First-principles data

r2SCAN+U run on InV3O8 (space group C2/c) finished: bulk modulus B = 94 GPa